DFT results

gamma-magnesium orthogermanate, Ge-site Pd (Pd_Ge), 1 in 8 by r2SCAN meta-GGA -> net spin magnetisation per cell 4 Bohr magnetons, highest spin magnetic moment among all atomic sites 1.683 Bohr magnetons
Ca4Bi6O13 (space group Pm), K substituting for Ca, 1 in 8 by HSE06 hybrid DFT -> lattice parameter along the a axis 7.227 Å, lattice constant b 17.76 Å, lattice constant c 5.980 Å, average distance from the dopant site to its 7 nearest neighbors 2.710 Å, lattice volume change on a per-atom basis 1.884 %
YHBrI (space group P6_3mc), Br-site Se (Se_Br), 1 in 8 by rVV10 (remark: doubtful: the moment doesn't fit the electron count, so bands are partly filled on this k-mesh) -> net spin magnetisation per cell 0.780 Bohr magnetons, highest spin magnetic moment among all atomic sites 0.266 Bohr magnetons
Mg4PdAu2(0001) slab (space group R-3m), 7.3 Å film by DFT-LDA -> calculated VBM–CBM gap 0.00 eV
MgSb2F8 (space group C2/m), nanosheet, 2 layers by r2SCAN+D3(BJ) -> ionization energy 6.99 eV
In5GaP4Sb2 (space group Cm), In-site Al (Al_In) (site 2 of 5), 1 in 15 by r2SCAN meta-GGA -> lattice parameter along the a axis 15.85 Å, lattice constant b 4.235 Å, lattice constant c 10.16 Å, average distance from the dopant site to its 4 nearest neighbors 2.557 Å, lattice volume change on a per-atom basis -1.132 %
La3Y3PSb5 (space group P1) by r2SCAN meta-GGA -> ρ 5.851 g/cm3, mean nearest-neighbour (NN) spacing 3.055 Å, lattice parameter along the a axis 7.717 Å, lattice constant b 7.717 Å, lattice constant c 7.718 Å, average nearest-neighbor distance around La (CN = 6) 3.196 Å
SnWMoSe5S (space group Cm) by r2SCAN+D3(BJ) -> ρ 6.884 g/cm3, mean nearest-neighbour (NN) spacing 2.518 Å, lattice parameter along the a axis 16.63 Å, lattice constant b 3.418 Å, lattice constant c 7.428 Å, conventional unit-cell parameter β 109.4 deg